Calculations on HfTiMnNi (P4mm) with MACE-MPA-0 (machine-learned potential) (remark: without LO-TO splitting) yield a highest optical phonon frequency at Γ of 263 cm-1.
Calculations on SrCaNBr (P-3m1, no. 164) (on the lattice of SrCaNI) with SG4 (remark: without LO-TO splitting) yield a highest optical phonon frequency at Γ of 422 cm-1.
Calculations on LaGaSe2 (P21, no. 4) (at 2 GPa) with HSE06 (remark: without LO-TO splitting) yield a highest optical phonon frequency at Γ of 236 cm-1.
Calculations on TlBiSe2 (R3m, no. 160) with PBEsol (remark: without LO-TO splitting) yield a highest optical phonon frequency at Γ of 148 cm-1.